Calculated properties

Compound & Space group & Case & Theory & Remark & Result & observed \\
\hline
Au5Sn & R32 & +3% shear strain between [0001] and [1-100] & MS-PBEl & - & density of states within about 0.2 eV of the Fermi level 0.267 states/eV per atom; shear stress 1.046 GPa & - \\
NbV2Ge6 (niobium vanadium germanide) & C222 & -2.25% biaxial strain in the (010) plane, other dimensions held & optB88-vdW & - & density of states within about 0.2 eV of the Fermi level 0.530 states/eV per atom & - \\
Rb2TlScCl6 (rubidium thallium scandium chloride) & P4/mmm & - & rev-vdW-DF2 & - & density of states within about 0.2 eV of the Fermi level 0.173 states/eV per atom & - \\
CuAu5 intermetallic & C2/m & - & PBEsol & - & density of states within about 0.2 eV of the Fermi level 0.285 states/eV per atom & - \\
FeCo3Al2 intermetallic & P4/mmm & - & PBEsol+SOC & - & density of states within about 0.2 eV of the Fermi level 0.414 states/eV per atom; largest spin moment on one atom 2.763 μB; largest orbital moment on one atom, in size 0.050 μB & - \\
bcc iron & - & - & OFR2 & - & density of states within about 0.2 eV of the Fermi level 0.896 states/eV per atom; mean Fermi velocity 4.160 10⁵ m/s; spin polarisation near the Fermi level 49.34 %; largest spin moment on one atom 2.157 μB & ordered moment = 2.2 μB (for Fe, polarized neutron diffraction) \\
Ca2Ir2In intermetallic & Immm & - & LDA & - & density of states within about 0.2 eV of the Fermi level 0.453 states/eV per atom & - \\
Ti4InCN2 & P-6m2 & on the lattice of Ti4AlCN2 & AM05 & - & density of states within about 0.2 eV of the Fermi level 0.449 states/eV per atom & - \\
Al4Sb3Se & Cmmm & - & SCAN & - & density of states within about 0.2 eV of the Fermi level 0.388 states/eV per atom & - \\
Cu2NiAl3 intermetallic & P4/mmm & on the lattice of Ru2NiAl3 & PBEsol & - & density of states within about 0.2 eV of the Fermi level 0.216 states/eV per atom & - \\
CrRu2Rh6 & C2/m & -1.2% biaxial strain in the (001) plane & r2SCAN+rVV10 & - & density of states within about 0.2 eV of the Fermi level 1.022 states/eV per atom; energy relative to the unstrained cell 7.663 meV/atom; mean in-plane stress, positive in tension -7.892 GPa & - \\
V3PbC (vanadium lead carbide) & Cmcm & at 16 GPa & LAK & - & density of states within about 0.2 eV of the Fermi level 0.549 states/eV per atom & - \\
Mg3Ag2P2S & P4/mmm & - & r2SCAN & - & density of states within about 0.2 eV of the Fermi level 0.338 states/eV per atom & - \\
Ta4Ir3 intermetallic & P6/mmm & on the lattice of Ta4Co3 & v2-sregTM & - & density of states within about 0.2 eV of the Fermi level 0.725 states/eV per atom & - \\
LaIrPd intermetallic & Imma & +4.5% biaxial strain in the (001) plane & LDA & - & density of states within about 0.2 eV of the Fermi level 0.631 states/eV per atom & - \\
Pd4Ag5 intermetallic & Immm & +3% biaxial strain in the (100) plane & PBEsol & - & density of states within about 0.2 eV of the Fermi level 0.512 states/eV per atom; mean in-plane stress, positive in tension 6.706 GPa & - \\
B2 PtAl & Pm-3m & - & AM05+SOC & doubtful: the average over energy may be far from the value at the Fermi level itself, and can even change the other way & density of states within about 0.2 eV of the Fermi level 0.345 states/eV per atom & - \\
BaAu2Al2 intermetallic & P4/nmm & at 1 GPa & TM & - & density of states within about 0.2 eV of the Fermi level 0.609 states/eV per atom & - \\
FeAu8 intermetallic & I4/mmm & - & r2SCAN & - & density of states within about 0.2 eV of the Fermi level 0.470 states/eV per atom; spin polarisation near the Fermi level -45.40 %; largest spin moment on one atom 3.233 μB & - \\
Mn3Co4Pb intermetallic & P4/mmm & - & PBEsol & - & density of states within about 0.2 eV of the Fermi level 0.715 states/eV per atom; spin polarisation near the Fermi level 91.79 %; largest spin moment on one atom 3.050 μB & - \\
Ag7Co3 intermetallic & C2/m & - & PBEsol & - & density of states within about 0.2 eV of the Fermi level 0.674 states/eV per atom; spin polarisation near the Fermi level -59.03 %; largest spin moment on one atom 1.780 μB & - \\
Ce4IrSeS2 & P2/m & on the lattice of La4IrSeS2 & PBEsol & - & density of states within about 0.2 eV of the Fermi level 3.949 states/eV per atom; spin polarisation near the Fermi level 69.16 %; largest spin moment on one atom 0.793 μB & - \\
Y2FeC2 (yttrium iron carbide) & C2/m & no spin & TM & - & density of states within about 0.2 eV of the Fermi level 0.862 states/eV per atom & - \\
La2AgGa intermetallic & Fm-3m & - & r2SCAN & - & density of states within about 0.2 eV of the Fermi level 0.885 states/eV per atom; mean Fermi velocity 2.552 10⁵ m/s; shear modulus (Hill average) 19.59 GPa; Young's modulus (Hill average) 52.48 GPa; elastic constant C11 72.49 GPa; elastic constant C12 45.53 GPa & - \\
RbTaBr3 (rubidium tantalum bromide) & P6_3/mmc & on the lattice of RbVBr3 & r2SCAN & doubtful: a missing or small moment may come from starting with too little spin, or none & density of states within about 0.2 eV of the Fermi level 1.492 states/eV per atom & - \\
Ba2InP2 (barium indium phosphide) & Cmc2_1 & +0.5% biaxial strain in the (001) plane & PBEsol & doubtful & density of states within about 0.2 eV of the Fermi level 0.328 states/eV per atom & - \\
V4TaIr5 intermetallic & P4/mmm & on the lattice of V4CrIr5 & PBEsol & - & density of states within about 0.2 eV of the Fermi level 0.984 states/eV per atom & - \\
Y4Li2InGa intermetallic & R-3m & on the lattice of Y4Ag2InGa & r2SCAN & - & density of states within about 0.2 eV of the Fermi level 0.677 states/eV per atom & - \\
Rh4Zn3P (rhodium zinc phosphide) & I4/mmm & - & optB86b-vdW & - & density of states within about 0.2 eV of the Fermi level 0.266 states/eV per atom & - \\
Nb3S5Se & P3m1 & on the lattice of Re3S5Se & LDA & - & density of states within about 0.2 eV of the Fermi level 0.903 states/eV per atom & - \\
ordered In0.25Al0.75Sb & Fmmm & - & PBEsol & - & density of states within about 0.2 eV of the Fermi level 0.557 states/eV per atom & - \\
Pt3Si & Pm-3m & - & r2SCAN & - & density of states within about 0.2 eV of the Fermi level 0.348 states/eV per atom; mean Fermi velocity 3.425 10⁵ m/s; shear modulus (Hill average) 67.75 GPa; Young's modulus (Hill average) 186.6 GPa; elastic constant C11 331.5 GPa; elastic constant C12 214.1 GPa & - \\